{"formula": "wurtzite GaN", "sg": "P63mc", "case": "F replacing N (F_N), in the q = +2 charge state", "xc": "HSE06", "minimum principal value of the onsite force-constant tensor Φii of the fluorine atom [eV/Å²]": 3.6, "middle eigenvalue of the on-site force-constant matrix of F [eV/Å²]": 3.8, "on-site spring constant k_max of fluorine in the direction of greatest stiffness [eV/Å²]": 3.8}
{"formula": "AsH3 adsorbed on bare NiSi(010), in the setting Pnma, whose b is the shortest axis", "case": "coverage 0.89 per nm², reacted: split into AsH (on Ni and Si) and 2 × H (on Si), 2 As-H bonds opened", "xc": "RPBE", "remark": "not checked against measurements; the thin slab distorts; the surface is metastable, as it has a lower form; other products may be lower", "energy of reactive adsorption from the gas phase, negative for exothermic adsorption [eV]": -1.85}
{"formula": "aqueous cleavage of the Si-O bond of Si(OH)3-OPO(OH)2 (a cluster model of phosphosilicate glass) by HF with H3O⁺", "case": "reactants plus 3 explicit H2O, preformed etchant complex conc. 1 M, associative mechanism", "xc": "PBE0-D3(BJ)/SMD//B3LYP-D4", "remark": "this method missed its lab check", "ΔG(separated reactants → product complex) at 25 °C [kJ/mol]": -31.6}
{"formula": "amorphous In-Ga-Zn oxide (In:Ga:Zn = 1:1:2)", "case": "Ga atom (neighbours O at 1.81, 1.88 and 1.96 Å; H at 1.57 Å; nearest metal Zn at 2.79 Å; 1.57 Å from the defect) at an O vacancy holding two H (charge 0; as two H on metals; the missing O was bonded to 1 In, 1 Ga and 2 Zn; nearest metals In at 1.9 Å, Zn at 2.4 Å, Zn at 2.4 Å, Ga at 2.7 Å and Zn at 3.4 Å)", "xc": "LAK ΔSCF on r²SCAN geometries", "remark": "not checked against measurements; a learned potential made the glass; includes a lasting rearrangement of the glass", "Ga 2p BE shift vs. mean Ga BE of the defect-free film [eV]": 0.04}
{"formula": "reaction HCN(g) + e⁻ → CH⁺(g) + N(g) + 2e⁻", "case": "parent molecule: hydrogen cyanide", "xc": "r²SCAN-D4//ωB97X-D3(BJ)", "0 K thermochemical threshold energy [eV]": 20.49}
{"formula": "bare Cu(111) versus α-cristobalite SiO2(101) with 4.9 single silanols per nm²", "case": "initial uptake of HfCl4 with no inhibitor, at 10 Pa precursor", "xc": "transition-state theory on r²SCAN+rVV10 (no better than guessing on published processes)", "remark": "this method missed its lab check on sticking probabilities; first steps on ideal surfaces, not a film's selectivity; the limits are for a further step that takes 1 s or no time; this approach missed its lab check on selectivity; uptake on hydroxylated cristobalite may be too high", "lower limit of log10 of the uptake rate on Cu(111) over that on hydroxylated cristobalite (150 °C)": -3.0, "lower limit of log10 of the uptake rate on Cu(111) over that on hydroxylated cristobalite (250 °C)": -5.5, "lower limit of log10 of the uptake rate on Cu(111) over that on hydroxylated cristobalite (350 °C)": -7.2, "upper limit of log10 of the uptake rate on Cu(111) over that on hydroxylated cristobalite (150 °C)": 0.0, "upper limit of log10 of the uptake rate on Cu(111) over that on hydroxylated cristobalite (250 °C)": 0.0, "upper limit of log10 of the uptake rate on Cu(111) over that on hydroxylated cristobalite (350 °C)": 0.0}
{"formula": "N on O's site in amorphous Ga-Zn oxide (Ga:Zn = 1:5)", "case": "at an O site originally bonded to Zn at 1.90 Å, Zn at 1.95 Å, Zn at 1.99 Å, Zn at 2.06 Å", "xc": "HSE06", "remark": "a learned potential made the glass; not checked against measurements, and a related check on crystals missed; one site in one model", "ΔE for filling V_O with ½N2 (q = 0 → -1, EF = E_CBM, negative if favorable) [eV]": -0.12, "ΔE for filling V_O with ½N2 (q = +2 → -1, EF = E_CBM, negative if favorable) [eV]": -0.74}
{"formula": "α-PbO2-structured TiO2 with 2 Sc replacing Ti and 1 vacant O site for every 12 formula units", "case": "most stable arrangement identified, P1 cell fully relaxed at 0 GPa", "xc": "r²SCAN+rVV10", "remark": "not checked against measurements; the α-PbO2-type cell's phonons weren't tested", "shortest lattice parameter [angstrom]": 4.599, "intermediate lattice parameter [angstrom]": 4.962, "largest of the lattice constants a, b and c [angstrom]": 5.522, "formula-unit volume [Å³]": 31.49, "largest atomic shift from an ideal position [angstrom]": 0.43}